Calculations on WNi2Cu (P4/mmm) with MACE-MPA-0 (machine-learned potential) yield a lowest optical phonon frequency at Γ (imaginary shown as negative) of 107.8 1/cm.
With DFT (PBEsol), we obtain for HfTi2V6Mn3 (Immm) (-1.2% (001) biaxial strain) a lowest optical phonon frequency at Γ (imaginary shown as negative) of 133.2 1/cm.
With DFT (PBEsol), we obtain for Ba3As2O8 (R-3m) a lowest optical phonon frequency at Γ (imaginary shown as negative) of 38.86 1/cm.
Calculations on LiZn2ScSe4 (I-42m) (at a pressure of 0.5 GPa) with DFT (PBEsol) yield a lowest optical phonon frequency at Γ (imaginary shown as negative) of 61.22 1/cm, a mean clamped-ion dielectric constant of 6.449, a directionally averaged long-wavelength refractive index of 2.539 and a refractive index difference n_e − n_o of 0.075.
With DFT (PBEsol), we obtain for MgZrZn (P4/nmm) a lowest optical phonon frequency at Γ (imaginary shown as negative) of 69.58 1/cm, an ab-plane electron-phonon resistivity at 300 K of 20.79 μΩ-cm, a phonon-limited resistivity along the c axis at 300 K of 59.60 μΩ-cm, a dimensionless electron–phonon coupling λ_el-ph of 0.497 and an electronic mean free path at T = 300 K of 7.296 nm.
With MACE-MPA-0 (machine-learned potential), we obtain for BC8 Si (ε_[001] = -1.5%, uniaxial) a lowest optical phonon frequency at Γ (imaginary shown as negative) of 114.9 1/cm.
With PET-OMAD-S (machine-learned potential), we obtain for Ga2AlN2As (Cm) (same cell size and shape as Ga2AlN2P) a lowest optical phonon frequency at Γ (imaginary shown as negative) of 111.7 1/cm.
With DFT (r2SCAN), we obtain for SrAlGaB2O7 (R3) (-3% (0001) biaxial strain) a lowest optical phonon frequency at Γ (imaginary shown as negative) of -55.82 1/cm.